At the r²SCAN level, CaRh2O4 [Pnma] shows a rms displacement at 298 K (Ca, a) of 0.073 Å, a rms displacement at 298 K (Ca, b) of 0.066 Å, a rms displacement at 298 K (Ca, c) of 0.074 Å, a rms displacement at 298 K (Rh, a) of 0.052 Å, a rms displacement at 298 K (Rh, b) of 0.047 Å and a rms displacement at 298 K (Rh, c) of 0.050 Å.